Simulation summary

| Compound | Space group | Theory | Average volume per atom [A^3/atom] |
|---|---|---|---|
| Lu2Ni2Al | Immm | r²SCAN | 17.5 |